{"compound": "a Σ19(116) grain boundary in Mo with S in hole 1 and O in hole 2 and O for its tight atom", "method": "r2SCAN (our DFT code, on a learned potential's structure)", "area-specific resistance [fΩ m²]": 1.392}
{"compound": "a Σ11(113) grain boundary in Cu with S for its roomy atom, in a 2-fold cell", "method": "LDA (VASP, on a learned potential's structure, mesh ang: 32)", "mean segregation energy ΔE_seg per point defect [eV]": -0.2, "interfacial energy of the grain boundary [J m-2]": 0.24}